DFT results

crystal  symmetry  functional  bulk modulus [GPa]
α-BeCl2  Ibam, no. 72  r²SCAN+rVV10  14
PdNa2H2  I4/mmm, no. 139  r2SCAN  30
Na2Si2S5  Cmcm, no. 63  r²SCAN+rVV10  24
Zr16Al3Ca2N21  R3m, no. 160  r2SCAN  232
GaMg6Ge2  P-62m, no. 189  r2SCAN  56
TiMgCu2O4  P2/m, no. 10  r2SCAN  151
Cu3BaS3  Pm-3n, no. 223  r2SCAN  78
shandite-type Tl2Pd3S2  -  r2SCAN  61